Computed values

crystal  symmetry  system  theory  remark  result
the aqueous cleavage of the Si-N bond of Si(CH3)3-NHSiH3 (a cluster model of SiCN) by F⁻ with NH4⁺  -  3 further explicit waters, etchant at 1 mol/L, its parts already together, associative path  ωB97M-V/C-PCM//B3LYP-D4  this method missed its lab check; the change with temperature is unreliable; ωB97M-V's Si-N barriers are far below those from measured etch rates  log10(k<sub>Eyring</sub>/s⁻¹) per bond at 80 °C with 1 mol/L pre-associated etchant -1.1
HfF<sub>4</sub> surface with (-111) orientation  -  reaction Hf(CH3)* + F* + CH4(g) → Hf(CH3)2* + HF(g) at a top Hf atom (originally bonded to 6 F), in-plane supercell area: 1.78 nm2  RPBE//r2SCAN+rVV10  not checked against measurements  energy change on ligand uptake 2.48 eV
(0001) surface of β-Si<sub>3</sub>N<sub>4</sub> with OH and NH coverages of 6.0 and 6.0 nm⁻²  -  Zr atom (bonded to 4 Cl, and to O of the surface) of intact adsorbed ZrCl4, surface concentration Γ = 0.67 nm⁻²  r2SCAN ΔSCF on r2SCAN+rVV10 geometries  its lab check passed, but had no case like this; the surface is metastable, as it has a lower form; its calibration, in a metal, may not carry over; a bond of the surface opens; less sure for a transition metal in a compound  Zr 3d5/2 binding energy (referenced to the vacuum level of the adsorbate-free surface, calibrated to one measured line) 188.06 eV
alpha-quartz SiO2  P3221  Hf on Si's site next to S on O's site, charge -1, spin 1/2, about C1 symmetry  HSE06  this charge is never the stable one  summed spin population Σρ(Hf) 0.41 electrons; summed spin population Σρ(O) 0.25 electrons; summed spin population Σρ(S) 0.12 electrons; summed spin population Σρ(Si) 0.22 electrons